Calculations on gaseous IrCp(CO)(PF3) (name: carbonyl(cyclopentadienyl)(trifluorophosphine)iridium) with B2GP-PLYP-D3(BJ)//ωB97X-D3(BJ) (remark: not checked against measurements) yield a vertical ionization energy of 7.84 eV, an adiabatic ionization energy of 7.52 eV, an adiabatic electron affinity of 0.48 eV and an anion vertical detachment energy of 1.57 eV. Calculations on gaseous AsI3 (name: arsenic triiodide) with B2GP-PLYP-D3(BJ)//ωB97X-D3(BJ) yield a vertical ionization energy of 8.95 eV. Calculations on gaseous PMe2(NHMe) (name: dimethyl(methylamino)phosphine) with PBE0-D3(BJ)//ωB97X-D3(BJ) (remark: not checked against measurements) yield a vertical ionization energy of 8.36 eV and an adiabatic ionization energy of 7.12 eV. Calculations on gaseous AlMe2(NH2) (name: amidodimethylaluminium) with B2GP-PLYP-D3(BJ)//ωB97X-D3(BJ) yield a vertical ionization energy of 9.61 eV. Calculations on gaseous SiH2BrI (name: bromoiodosilane) with r2SCAN-D4//ωB97X-D3(BJ) (remark: this method's mean absolute error is over its lab check's limit) yield a vertical ionization energy of 9.66 eV. With CCSD(T)//ωB97X-D3(BJ), we obtain for gaseous SiClI2 (name: chlorodiiodosilyl radical) (remark: not checked against measurements) a vertical ionization energy of 8.22 eV, a vertical electron affinity of 2.22 eV, an adiabatic electron affinity of 3.17 eV and an anion vertical detachment energy of 3.69 eV. With ωB97M-V//ωB97X-D3(BJ), we obtain for gaseous Si2H6 (name: disilane) a vertical ionization energy of 10.63 eV and an adiabatic ionization energy of 9.58 eV. With B2GP-PLYP-D3(BJ)//ωB97X-D3(BJ), we obtain for gaseous SnCl2(NCMe) (name: (acetonitrile)dichlorotin) (remark: not checked against measurements) a vertical ionization energy of 9.57 eV, an adiabatic ionization energy of 8.53 eV, a vertical electron affinity of 0.37 eV, an adiabatic electron affinity (the anion is in loosely held pieces) of 1.46 eV and an anion vertical detachment energy (the anion is in loosely held pieces) of 2.16 eV. Calculations on gaseous TeHCl (name: chlorohydridotellurium) with CCSD(T)//ωB97X-D3(BJ) (remark: not checked against measurements) yield a vertical ionization energy of 8.94 eV, an adiabatic ionization energy of 8.92 eV, a vertical electron affinity of 0.61 eV and an anion vertical detachment energy of 2.56 eV. Calculations on gaseous TaMe (name: methyltantalum) with PBE0-D3(BJ)//ωB97X-D3(BJ) (remark: not checked against measurements) yield a vertical ionization energy of 6.71 eV, an adiabatic ionization energy of 6.69 eV, a vertical electron affinity of 0.62 eV, an adiabatic electron affinity of 0.68 eV and an anion vertical detachment energy of 0.76 eV. Calculations on gaseous MoO2(OMe)2 (name: dimethoxodioxomolybdenum) with B2GP-PLYP-D3(BJ)//ωB97X-D3(BJ) (remark: not checked against measurements; spin-contaminated) yield a vertical ionization energy of 10.84 eV. With ωB97M-V//ωB97X-D3(BJ), we obtain for gaseous ZrCl3(NSi2H6) (name: trichloro(disilylamido)zirconium) (remark: not checked against measurements) a vertical ionization energy of 10.30 eV, an adiabatic ionization energy of 9.51 eV, a vertical electron affinity of 0.75 eV, an adiabatic electron affinity of 1.45 eV and an anion vertical detachment energy of 2.13 eV. With r2SCAN-D4//ωB97X-D3(BJ), we obtain for gaseous NiI (name: nickel monoiodide) (remark: not checked against measurements; the double hybrid and the other functionals disagree; includes a large, rough spin-orbit shift) a vertical ionization energy of 8.12 eV. Calculations on gaseous BH(OEt) (name: ethoxohydridoboron) with r2SCAN-D4//ωB97X-D3(BJ) (remark: not checked against measurements) yield a vertical ionization energy of 7.98 eV, an adiabatic ionization energy of 6.33 eV, an adiabatic electron affinity of -0.05 eV and an anion vertical detachment energy of 0.21 eV. Calculations on gaseous SbCl2(NCO) (name: dichloro(isocyanato)antimony) with B2GP-PLYP-D3(BJ)//ωB97X-D3(BJ) (remark: not checked against measurements) yield a vertical ionization energy of 10.83 eV, an adiabatic ionization energy of 10.19 eV, a vertical electron affinity of 0.43 eV, an adiabatic electron affinity of 1.94 eV and an anion vertical detachment energy of 3.57 eV. With B2GP-PLYP-D3(BJ)//ωB97X-D3(BJ), we obtain for gaseous SnMe3(SiMe3) (name: trimethyl(trimethylsilyl)tin) (remark: not checked against measurements) a vertical ionization energy of 8.35 eV and an adiabatic ionization energy of 7.54 eV.